First-principles data

wurtzite Al0.67Sc0.33N carrying Ca on the cation sublattice at 2.08% site occupancy and O on the anion sublattice at 2.08% site occupancy, stress-free, one Al31Sc16CaN47O SQS, most favourable unconstrained ferroelectric reversal path identified in a cell of 48 f.u. by r2SCAN+rVV10 => volume per cation site (at the transition state) 23.48 Å³, c/a ratio (at the transition state) 1.513, theoretical band gap (at the transition state) 3.3 eV
ZrO2 (Pca2₁) doped with Ge at 3.12% of the cation sublattice, zero stress, single Zr31GeO64 SQS, homogeneous polarization switching via Pbcm, O ions crossing the cation planes by r2SCAN+rVV10 => volume per cation site (at the transition state) 32.85 Å³, theoretical band gap (at the transition state) 4.1 eV
polar orthorhombic (Pca21) ZrO2 with Sc on 6.25% of the cation sites and Ta on 6.25% of the cation sites, stress-free, one quasi-random Zr28Sc2Ta2O64 cell, lowest unconstrained path found for polarization reversal in 32 formula units by r2SCAN+rVV10 => volume per cation site (at the transition state) 33.72 Å³, theoretical band gap (at the transition state) 4.4 eV
gadolinium and tantalum co-doped HfO2, antipolar orthorhombic phase (Pbca), at 6.25% and 6.25% of cation sites, respectively, cell and ions relaxed to zero stress, single Hf28Gd2Ta2O64 SQS cell by r2SCAN+rVV10 => volume per cation site 33.17 Å³